DFT results

When a thin film exposing the (100) face of LaIrAl3 (about 9 Å thick) is calculated with rMS-RPBEl (remark: doubtful), the DOS near EF (about ±0.2 eV) is 0.619 states/eV per atom. When the (110) surface of CaAuBi [F-43m] (14.5 Å film) is calculated with DFT-r2SCAN, the DOS near EF (about ±0.2 eV) is 0.148 states/eV per atom. We ran DFT-PBEsol on the (110) surface of VRh3Ga2 [P4/mmm] (8.0 Å film) and found that its DOS near EF (about ±0.2 eV) is 0.665 states/eV per atom. We ran DFT-r2SCAN on the (100) surface of IrB [Cmcm] (6.0 Å film) and found that its DOS near EF (about ±0.2 eV) is 0.388 states/eV per atom. We ran DFT-r2SCAN on the (110) surface of Ca5Ag [P4/mmm] (5.3 Å film) and found that its DOS near EF (about ±0.2 eV) is 0.991 states/eV per atom. We ran r²SCAN+rVV10 on the (100) surface of V7Cr [I4/mmm] (8.3 Å film) and found that its DOS near EF (about ±0.2 eV) is 1.403 states/eV per atom. When the (100) surface of Pt2Pd8Bi [C2/m] (6.9 Å film) is calculated with HSEsol, the DOS near EF (about ±0.2 eV) is 0.609 states/eV per atom. When V2S [P4/nmm] is calculated with DFT (LDA), the DOS near EF (about ±0.2 eV) is 0.735 states/eV per atom. When LaPdGa2Si [Imm2] is calculated with v2-sregTM, the DOS near EF (about ±0.2 eV) is 0.258 states/eV per atom. We ran DFT (LDA) on the (001) surface of Rh4Ni [Immm] (19.7 Å film) and found that its DOS near EF (about ±0.2 eV) is 1.739 states/eV per atom. We ran DFT (LDA) on the (010) surface of Ba3LaO4 [Pmn21] (7.6 Å film) and found that its DOS near EF (about ±0.2 eV) is 0.331 states/eV per atom. When a (10-10) film of BaRh2In (about 12 Å thick (on the ordered crystal's own axes)) is calculated with DFT-HSE06, the DOS near EF (about ±0.2 eV) is 0.249 states/eV per atom. When hexagonal ditantalum nitride [P-31m] is calculated with DFT-r2SCAN, the DOS near EF (about ±0.2 eV) is 0.310 states/eV per atom. We ran DFT-r2SCAN on the (110) surface of Fe6PtPdNi2 [P4mm] (7.5 Å film) and found that its DOS near EF (about ±0.2 eV) is 0.665 states/eV per atom, its spin polarization P close to the Fermi level is -60.24 % and its maximum site-projected spin moment is 3.370 Bohr magnetons. We ran DFT-PBEsol on the (100) surface of Rh2PtIn [I4/mmm] (6.0 Å film) and found that its DOS near EF (about ±0.2 eV) is 1.266 states/eV per atom. We ran DFT-PBEsol on the (110) surface of Sc3Ni2Ga [P4/mmm] (6.7 Å film) and found that its DOS near EF (about ±0.2 eV) is 0.722 states/eV per atom. We ran DFT-HSE06 on the (010) surface of Ti6VRh5 [Cmmm] (12.9 Å film) and found that its DOS near EF (about ±0.2 eV) is 0.498 states/eV per atom. When the (100) surface of Zr2ZnN [Cmcm] (6.5 Å film) is calculated with HISS (remark: doubtful: the cells may differ in a second way, such as a distortion that only some of them made, so their differences needn't come from the stated change), the DOS near EF (about ±0.2 eV) is 0.553 states/eV per atom. We ran BEEF-vdW on CaNiAsN [P4/nmm] and found that its DOS near EF (about ±0.2 eV) is 0.435 states/eV per atom. We ran DFT-HSE06 on the (10-10) surface of Pt3Cu [R-3m] (6.3 Å film) and found that its DOS near EF (about ±0.2 eV) is 0.726 states/eV per atom. We ran DFT-r2SCAN on the (110) surface of Pd3ZnIn2 [P4/mmm] (11.2 Å film) (remark: doubtful) and found that its DOS near EF (about ±0.2 eV) is 0.381 states/eV per atom. When the (110) surface of Sc4Zr5 [I4/mmm] (13.5 Å film) is calculated with r²SCAN+D3(BJ)+SOC, the DOS near EF (about ±0.2 eV) is 1.410 states/eV per atom. We ran HISS on the (100) surface of Ca2Pd3Sb2 [C2/m] (9.9 Å film) and found that its DOS near EF (about ±0.2 eV) is 0.394 states/eV per atom. We ran DFT-HSE06 on the (0001) surface of La2Y3 [R-3m] (14.5 Å film) and found that its DOS near EF (about ±0.2 eV) is 1.542 states/eV per atom. We ran MS-PBEl on the (11-20) surface of CaPtGa [P-6m2] (8.6 Å film) and found that its DOS near EF (about ±0.2 eV) is 0.535 states/eV per atom. We ran DFT-PBEsol on Hf4PdCu [P4/mmm] and found that its DOS near EF (about ±0.2 eV) is 0.593 states/eV per atom, its VRH shear modulus G is 50.49 GPa, its Hill-averaged Young's modulus is 135.1 GPa, its C11 is 219.5 GPa, its C12 is 70.99 GPa and its C13 is 127.0 GPa. When the (110) surface of Ca5PdAg4 [P4/mmm] (10.2 Å film) is calculated with DFT-HSE06, the DOS near EF (about ±0.2 eV) is 0.422 states/eV per atom. We ran DFT-r2SCAN on the (11-20) surface of Ti2Co2NiSi4 [P-3m1] (3.8 Å film) and found that its DOS near EF (about ±0.2 eV) is 0.614 states/eV per atom. We ran DFT-r2SCAN on the (0001) surface of Au2AgZn4 [R-3m] (6.9 Å film) and found that its DOS near EF (about ±0.2 eV) is 0.337 states/eV per atom. When the (001) surface of CoNi2 [I41/amd] (20.7 Å film) is calculated with DFT-PBEsol, the DOS near EF (about ±0.2 eV) is 1.320 states/eV per atom, the spin polarization P close to the Fermi level is -78.27 % and the maximum site-projected spin moment is 1.955 Bohr magnetons. When the (010) surface of In3Se2S2 [C2/m] (3.9 Å film) is calculated with DFT-HSE06, the DOS near EF (about ±0.2 eV) is 0.611 states/eV per atom. When the (001) surface of IrPt [I41/amd] (11.6 Å film) is calculated with DFT-HSE06, the DOS near EF (about ±0.2 eV) is 0.930 states/eV per atom.